Calculated properties

The reaction AsH3(g) → AsH2* + H* (dissociative adsorption) at the two atoms of one dimer (bare Si and bare Si) on clean strained Si(001)-(2×1), ε∥ = +1.5% (lateral cell area of 2.44 nm²) was studied in r²SCAN+rVV10, where its As–Si distance for the bond formed in the reaction, in the product equals 2.38 angstrom and its H–Si distance for the bond formed in the reaction, in the product equals 1.49 angstrom.